DFT results

Crystal & Symmetry & Theory & Cell parameter a [angstrom] & Unit-cell parameter b [angstrom] & Cell length c [angstrom] & Calculated density [g cm⁻³] & Mean nearest-neighbor separation [angstrom] & β angle of the conventional unit cell [deg] \\
\hline
monoclinic Al7As3P2Sb2 & Cm & r2SCAN meta-GGA & 29.13 & 4.072 & 5.747 & 3.573 & 2.452 & 101.4 \\